DFT results

When a surface Mo atom (bonded to 10 Mo, and to C and Hf of the adsorbate; level with the adsorbate-free surface's top heavy atom; one of 2 alike) beside intact adsorbed HfCp2Me2 on bare Mo(110) slab (surface coverage 0.89 nm⁻²) is calculated with r2SCAN+rVV10 (remark: partly dissociated, with a bond stretched by over 18%; at best metastable, as a reacted form is lower), the shortest Mo–Mo bond is 2.64 angstrom, the longest Mo–Mo bond is 3.15 angstrom, the interatomic distance of the Mo-C bond (substrate to adsorbate) is 2.30 angstrom and the interatomic distance of the Mo-Hf bond (substrate to adsorbate) is 2.76 angstrom.